Calculated properties

ThLa3Si8 (P6/mmm) | r²SCAN | E_compound − E_competing phases 29 meV/atom | crystal binding energy relative to isolated atoms 5.25 eV per atom | N(EF) 0.59 per eV per atom
BiInO3 (Pnma) | r2SCANh (remark: with spin-orbit coupling) | E_compound − E_competing phases 53 meV/atom
ZrScLi2Sb8O15N (C2) | r2SCAN+rVV10 | E_compound − E_competing phases 37 meV/atom
InBeHgAgTe4 (I-4) | r²SCAN | E_compound − E_competing phases 30 meV/atom
Ga2ZnLi4 (R-3m) | r²SCAN | E_compound − E_competing phases 47 meV/atom | N(EF) 0.18 per eV per atom
ScYTe2Se2 (C2/c) | r²SCAN | E_compound − E_competing phases 69 meV/atom
LaY3Rh3PtSbTe3 (Amm2) | r2SCAN+rVV10 | E_compound − E_competing phases 46 meV/atom
NaSrMg (P3m1) | r²SCAN | E_compound − E_competing phases 36 meV/atom | N(EF) 0.63 per eV per atom
BiNiO3 (P21/c) | r²SCAN | E_compound − E_competing phases 87 meV/atom
Cs4CdGa12Bi6P4 (I-43m) | r²SCAN (remark: with spin-orbit coupling) | E_compound − E_competing phases 43 meV/atom
InZnHgAgSeS3 (P1) | r²SCAN | E_compound − E_competing phases 31 meV/atom
astatine bromide (Pnma) | HSE06+D3 (remark: with spin-orbit coupling) | E_compound − E_competing phases 55 meV/atom
Ag3CuZnBeSi2Se7S (P1) | r²SCAN | E_compound − E_competing phases 33 meV/atom | crystal binding energy relative to isolated atoms 3.48 eV per atom
BiAl2In3Sb4 (R3m) | r2SCAN+rVV10 | E_compound − E_competing phases 26 meV/atom
PdTi3N (Pm-3m) | r²SCAN | E_compound − E_competing phases 15 meV/atom
Zn3Cu11GeS15 (Cm) | r²SCAN | E_compound − E_competing phases 21 meV/atom
Ru5Os4Ga3Al3Si9 (P-1) | r²SCAN | E_compound − E_competing phases 11 meV/atom
PbP2N4 (Ama2) | r²SCAN | E_compound − E_competing phases -105 meV/atom
B22P3S4 (P-3m1) | r²SCAN | E_compound − E_competing phases 11 meV/atom
Re2WHfN6 (C222_1) | r²SCAN | E_compound − E_competing phases -118 meV/atom
InKSb3P (Pnma) | r²SCAN (remark: with spin-orbit coupling) | E_compound − E_competing phases 61 meV/atom
Ba2Re2O9 (Pnma) | r²SCAN | E_compound − E_competing phases -14 meV/atom
Au4Ag4Li (I4/mmm) | r²SCAN | E_compound − E_competing phases 14 meV/atom | N(EF) 0.23 per eV per atom
Zn2SiO4 (I-42d) | r²SCAN | E_compound − E_competing phases 16 meV/atom